Simulation summary

## YHg2Te (Cmcm, no. 63)
r2SCAN+rVV10 results
theoretical VBM–CBM gap: 0.00 eV

## Ca4ZrN4 (P-1, no. 2)
an optimally tuned hybrid with spin-orbit coupling results
theoretical VBM–CBM gap: 2.29 eV